DFT results

When a neutral missing Zn atom (v_Zn) in tetragonal GaZnCa₆ (I4/mmm) (32-atom supercell, elemental reference states) is calculated with SOGGA (remark: doubtful: it includes the strain energy of another functional's geometry), the E_f is 0.7 eV.
We ran PBEsol on a neutral Ge vacancy in Sc4InGeC2 (P-6m2) (32-atom cell, from the pure elements) (remark: doubtful) and found that its E_f is 1.6 eV.
We ran LAK on a neutral Al interstitial (Alᵢ) in rhombohedral Al₇P₅As₂ (R3m) (56-atom supercell, elemental reference states) (remark: doubtful: it includes the strain energy of another functional's geometry) and found that its E_f is 4.9 eV.
When a neutral Se interstitial (Seᵢ) in trigonal VMo₃S₅Se₃ (P3m1) (36-atom supercell, elemental reference states) is calculated with r2SCAN (remark: doubtful: it includes the strain energy of another functional's geometry), the E_f is 2.2 eV.
We ran BEEF-vdW on neutral Zn on the Ag site (Zn_Ag) in orthorhombic Zn₂AgY₅ (Fmmm) (32-atom supercell, elemental reference states) (remark: doubtful: it includes the strain energy of another functional's geometry) and found that its E_f is -0.1 eV.
When neutral Zn on the Mg site (Zn_Mg) in cubic ZnLa₂Mg (Fm3̄m) (32-atom supercell, elemental reference states) is calculated with MS-B86bl, the E_f is -0.6 eV.
When neutral Sn on the Se site (Sn_Se) in monoclinic Sn₃TiS₆Se₂ (C2) (24-atom supercell, elemental reference states) is calculated with r2SCAN, the E_f is 0.9 eV.
When a neutral missing Ti atom (v_Ti) in tetragonal RhNb₄Ti₄ (I4/mmm) (27-atom supercell, elemental reference states) is calculated with OFR2 (remark: doubtful: it includes the strain energy of another functional's geometry), the E_f is 2.9 eV.
When a neutral Ag interstitial in AgInS2 (R3m) (28-atom cell, from the pure elements) is calculated with PBEsol, the E_f is 0.4 eV.
We ran r2SCAN+SOC on a neutral B interstitial (Bᵢ) in tetragonal InZnAu₁₄ (P4/mmm) (32-atom supercell, elemental reference states) (remark: doubtful: it includes the strain energy of another functional's geometry) and found that its E_f is 1.7 eV.
We ran WC on neutral In on the Sb site (In_Sb) (site 1 of 4) in monoclinic GaIn₄PSb₄ (Cm) (30-atom supercell, elemental reference states) (remark: doubtful: it includes the strain energy of another functional's geometry) and found that its E_f is 1.4 eV.
We ran r2SCAN+D3(BJ)-ATM on neutral Nb on the Ti site (Nb_Ti) (next to 6 N) in tetragonal Nb₂Ti₂CN₃ (P4/mmm) (32-atom supercell, elemental reference states) and found that its E_f is 1.6 eV.
When a neutral Si vacancy (site 2 of 3) in NbTi2Si3C6 (P3m1) (48-atom cell, from the pure elements) is calculated with HSE06 (remark: doubtful: it includes the strain energy of another functional's geometry), the E_f is 4.6 eV.
When a neutral missing Ti atom (v_Ti) (8-fold site) in tetragonal Pd₄MnTi₃ (P4/mmm) (32-atom supercell, elemental reference states) is calculated with r2SCAN (remark: doubtful: it includes the strain energy of another functional's geometry), the E_f is 2.3 eV.
When a neutral Hf interstitial (Hfᵢ) in orthorhombic Ga₂Hf₅Sb (Fmmm) (32-atom supercell, elemental reference states) is calculated with r2SCAN, the E_f is 4.0 eV.
We ran PET-OMat-S (machine-learned potential) on a neutral missing Ga atom (v_Ga) (site 2 of 2) in rhombohedral Ga₆InP₇ (R3) (28-atom supercell, elemental reference states) and found that its E_f is 4.3 eV.
When a neutral Pd vacancy (site 5 of 5) in ScNbPd14 (P4/mmm) (32-atom cell, from the pure elements) is calculated with HSE06 (remark: doubtful: it includes the strain energy of another functional's geometry), the E_f is 1.7 eV.
When a neutral missing N atom (v_N) in hexagonal Ti₄PbZnN₂ (P6̄m2) (32-atom supercell, elemental reference states) is calculated with LDA (remark: doubtful: it includes the strain energy of another functional's geometry), the E_f is 5.3 eV.
We ran PBEsol on a neutral In vacancy (site 3 of 4) in Ba2In5Al3 (P-4m2) (30-atom cell, from the pure elements) and found that its E_f is 1.2 eV.
We ran r2SCAN+rVV10 on a neutral missing Al atom (Va_Al) in rhombohedral Al₂Mn₂V₃ (R3̄m) (28-atom supercell, elemental reference states) (remark: doubtful: the cells may be in different spin or electronic states, so their differences needn't come from the stated change) and found that its E_f is 3.0 eV.
When a neutral missing Rh atom (v_Rh) in orthorhombic RhTi₂ (Cmcm) (in the titanium-rich limit, using a cell of 36 atoms) is calculated with PBEsol, the E_f is 1.0 eV.
We ran HSE06 on neutral Te on the Se site (Te_Se) (next to 1 Pd, 2 Pt and 1 Te) in monoclinic PdPtTe₂Se₂ (Pc) (24-atom supercell, elemental reference states) (remark: doubtful: it includes the strain energy of another functional's geometry) and found that its E_f is -0.1 eV.
When a neutral Ni interstitial (Niᵢ) in trigonal InAuNi₂Sb (P3m1) (45-atom supercell, elemental reference states) is calculated with PET-OMat-S (machine-learned potential), the E_f is 0.1 eV.
We ran PBEsol+D3(BJ) on neutral Se on the Te site (Se_Te) (site 4 of 5) in rhombohedral InSb₃SeTe₅ (R3m) (40-atom supercell, elemental reference states) (remark: doubtful: it includes the strain energy of another functional's geometry) and found that its E_f is 0.0 eV.
When a neutral missing Al atom (v_Al) in hexagonal AlZr₅C₂ (P6̄m2) (32-atom supercell, elemental reference states) is calculated with PET-OMat-S (machine-learned potential), the E_f is 2.3 eV.
We ran rev-vdW-DF2 on a neutral missing Se atom (v_Se) (site 1 of 6) in trigonal SnHfSSe₃ (P3m1) (36-atom supercell, elemental reference states) (remark: doubtful: it includes the strain energy of another functional's geometry) and found that its E_f is 1.0 eV.
When a neutral missing Cd atom (v_Cd) (site 4 of 4) in trigonal Zn₂Cd₄S₅Se (P3m1) (36-atom supercell, elemental reference states) is calculated with PBEsol (remark: doubtful), the E_f is 3.6 eV.
When a neutral missing C atom (v_C) (next to 1 Cr, 3 Hf and 2 Ti) in monoclinic CrTiHf₄C₄ (C2/m) (30-atom supercell, elemental reference states) is calculated with PBEsol, the E_f is 1.9 eV.
When a neutral missing As atom (v_As) (site 2 of 2) in monoclinic Al₅As₃Se₃ (Pm) (33-atom supercell, elemental reference states) is calculated with HSE06 (remark: doubtful: it includes the strain energy of another functional's geometry), the E_f is 4.5 eV.
When a neutral Hg interstitial in CdHg4Zn3Te8 (Cmm2) (32-atom cell, from the pure elements) is calculated with MACE-MPA-0 (machine-learned potential), the E_f is 1.6 eV.
We ran r2SCAN on a neutral missing Pb atom (v_Pb) (next to 3 Se and 3 Te) in triclinic Pb₃SeTe₂ (P1̄) (24-atom supercell, elemental reference states) and found that its E_f is 2.3 eV.
When neutral Cu on the Sn site (Cu_Sn) (next to 12 Cu, 1 Sc and 3 Sn) in trigonal Sn₃Cu₈Sc (P3m1) (36-atom supercell, elemental reference states) is calculated with HSE06 (remark: doubtful: it includes the strain energy of another functional's geometry), the E_f is -0.5 eV.